Q: What does r2SCAN give for interstitial O at the As core of the perfect 60° dislocation in GaAs in F-43m (Burgers vector 1/2⟨110⟩, line along ⟨110⟩, glide plane (111), core structure: glide set, with a 5/7 ring and a single period, one defect per 16.0 Å of line)?
A: The nearest-neighbour distance of O in the bulk, charge state 0 is 1.75 Å, the net charge on the oxygen atom from Löwdin population analysis, for the bulk defect with total charge 0 is -0.73 e and the bulk defect relaxation volume (q = 0) is 13.2 Å3.